Q: What does PBEsol give for Sr3Hg2SnGe (C2/c, No. 15)?
A: The density ρ is 6.671 g/cm³, the average nearest-neighbor distance is 3.012 Å, the lattice constant a is 6.481 Å, the b is 20.29 Å, the length of lattice vector c is 6.484 Å and the conventional unit cell angle β is 92.30 deg.

Task: estimate the HSE06 result for FrAg3S2 (P-3m1, No. 164).
Answer: density ρ 4.906 g/cm³, average nearest-neighbor distance 2.625 Å, lattice constant a 6.027 Å, length of lattice vector c 6.572 Å and average distance from Ag to its 2 nearest neighbors 2.379 Å

Q: What does r2SCAN give for CaCu4SbAs (Cmmm, No. 65)?
A: The density ρ is 6.917 g/cm³, the average nearest-neighbor distance is 2.578 Å, the lattice constant a is 10.65 Å, the b is 10.98 Å, the length of lattice vector c is 4.031 Å and the average distance from Sb to its 6 nearest neighbors is 2.616 Å.

Q: What does HSE06 give for BaCa4Te2Se3 (Cm, No. 8)?
A: The density ρ is 4.256 g/cm³, the average nearest-neighbor distance is 3.043 Å, the lattice constant a is 14.68 Å, the b is 4.408 Å, the length of lattice vector c is 10.92 Å and the conventional unit cell angle β is 119.3 deg.

Task: estimate the r2SCAN result for Zr3TaW8 (P3m1).
Answer: density ρ 14.62 g/cm³, average nearest-neighbor distance 2.805 Å, lattice constant a 5.388 Å, length of lattice vector c 8.702 Å, average distance from Ta to its 16 nearest neighbors 3.170 Å and average distance from Zr to its 16 nearest neighbors 3.184 Å

Task: estimate the r2SCAN result for Zr2AgAuZn4 (Amm2, No. 38).
Answer: density ρ 9.167 g/cm³, average nearest-neighbor distance 2.731 Å, average distance from Au to its 12 nearest neighbors 2.889 Å and average distance from Ag to its 12 nearest neighbors 2.885 Å

Q: What does HSE06 give for Mg4Pb4TeS3Se4 (P1)?
A: The density ρ is 6.202 g/cm³, the average nearest-neighbor distance is 2.746 Å, the lattice constant a is 7.223 Å, the b is 8.091 Å, the length of lattice vector c is 8.192 Å and the average distance from S to its 6 nearest neighbors is 2.869 Å.

Task: estimate the rev-vdW-DF2 result for Al3NiTe4Br4 (P1, No. 1).
Answer: density ρ 4.905 g/cm³, average nearest-neighbor distance 2.545 Å, lattice constant a 7.181 Å, b 7.450 Å, length of lattice vector c 7.931 Å and average distance from Ni to its 6 nearest neighbors 2.691 Å

Task: estimate the r2SCAN result for Pb4Sn4S4Te3Se (Cm, No. 8) (remark: doubtful: the cells may differ in a second way, such as a distortion that only some of them made, so their differences needn't come from the stated change).
Answer: density ρ 6.671 g/cm³, average nearest-neighbor distance 2.857 Å, average distance from Se to its 6 nearest neighbors 3.102 Å and average distance from Te to its 6 nearest neighbors 3.213 Å

Q: What does PBEsol give for YCu2AlGa (Fmm2)?
A: The density ρ is 6.183 g/cm³, the average nearest-neighbor distance is 2.550 Å, the average distance from Ga to its 5 nearest neighbors is 2.417 Å and the average distance from Al to its 5 nearest neighbors is 2.412 Å.

Q: What does r2SCAN give for Sr2ZnHg2Al (P-6m2, No. 187)?
A: The density ρ is 6.781 g/cm³, the average nearest-neighbor distance is 2.958 Å, the lattice constant a is 4.713 Å, the length of lattice vector c is 8.516 Å, the average distance from Zn to its 3 nearest neighbors is 2.721 Å and the average distance from Hg to its 3 nearest neighbors is 2.721 Å.

Task: estimate the r2SCAN result for NbVB2 (I41md, No. 109).
Answer: density ρ 6.697 g/cm³, average nearest-neighbor distance 2.078 Å, average distance from V to its 7 nearest neighbors 2.334 Å and average distance from Nb to its 7 nearest neighbors 2.372 Å